r2SCAN+rVV10 gives the reaction Y-O + NH3 → Y-NH2 + H-O of one molecule with one Y-O bond in amorphous-phase Y2Si2O7 (at one 2.37 Å bond picked as typical, with the attacked Y bonded to 7 O, and the leaving O to 1 Si and 2 Y at angles of 87° and 129° to the bond, before the molecule comes) (remark: a learned potential made the glass) a net Bader charge of the yttrium atom under attack of 2.28 e and a leaving O Bader charge of -1.56 e.